Sc$_{2}$O$_{3}$ (scandium oxide) (Pbcn) by DFT-HSE06 => calculated band gap 5.4 eV; vs experimental value: Sc2O3 (Ia-3): band gap 5.7 eV
Al$_{5}$N$_{2}$P$_{2}$As (Imm2) by r2SCAN+D4 => calculated band gap 1.5 eV